{"formula": "gas-phase dissociative electron attachment e⁻ + CoEt(CO)3 → CoEt(CO)2⁻ (rearranged) + CO", "xc": "B2GP-PLYP-D3(BJ)//ωB97X-D3(BJ)", "remark": "not checked against measurements; the double hybrid and the other functionals disagree", "thermochemical threshold energy at 0 K [eV]": 2.12}
{"formula": "surface reaction CH3NH_ads → CH3N_ads + H_ads on NiSi(111), Ni/Si termination", "xc": "harmonic transition-state theory on RPBE//rev-vdW-DF2", "log10 of the forward rate constant in s⁻¹ (200 °C)": 3.4, "log10 of the forward rate constant in s⁻¹ (300 °C)": 4.9, "log10 of the forward rate constant in s⁻¹ (400 °C)": 5.9, "log10 of the backward rate constant in s⁻¹ (300 °C, per site at unit coverages)": 4.2}